GeO$_2$ (space group C222$_1$) by r²SCAN → CBM effective mass 0.47 m_e
GaP (space group R-3m), ε$_{biax}$ = +1% in the (11-20) plane by PBE+D4 (remark: doubtful) → CBM effective mass 0.26 m_e; vs experiment: GaP (F-43m): electron mass 0.25 m_e (n-type, cyclotron mass, B along [100], pulsed-field cyclotron resonance)
GaAlN2 (space group Pmn21), +2.4% uniaxial strain along [100] by WC → CBM effective mass 0.24 m_e
Bi$_2$SrO$_4$, two-dimensional crystal, +1.5% in-plane biaxial strain by PBE+D3 → CBM effective mass 0.75 m_e
Ta$_2$AgNaO$_6$ (space group R3), 2 GPa by mBJ → CBM effective mass 0.60 m_e
TiLaNO$_2$ (space group Pmma) by MS2 → CBM effective mass 0.48 m_e
KTaO3 (space group Pm-3m), +0.8% biaxial strain in the (111) plane by PBE (remark: doubtful: the result may have an error that comes from the set-up or the analysis) → CBM effective mass 0.41 m_e; vs experiment: KTaO3 (Pm-3m): electron mass 0.5 m_e (density-of-states, degenerate n-type, Schottky barrier tunnelling)
BaHI (space group P4/nmm), +2.25% shear strain between [100] and [001] by r²SCAN → CBM effective mass 0.46 m_e
Al$_4$PN$_3$ (space group Cm) by r2SCAN+D4 → CBM effective mass 0.29 m_e
CdSnSe$_2$ (space group R3m) by LDA → CBM effective mass 0.13 m_e
In2Ga6Se5S3 (space group P3m1), +1.6% uniaxial strain along [11-20] by r2SCAN+D3(BJ) → CBM effective mass 0.16 m_e
Al$_2$GaInP$_4$ (space group P3m1) by PBEsol → CBM effective mass 0.16 m_e